Computed values

Rh3Co3Ru2 in P2/m was studied in PBEsol, where its E_f equals 0.12 eV per atom.
Within LDA, the (110) surface of RuPtNi2 in P4/mmm (9.3 Å film) is found to have a near-Fermi-level density of states (DOS, window half-width ≈ 0.2 eV) of 1.340 states/eV per atom.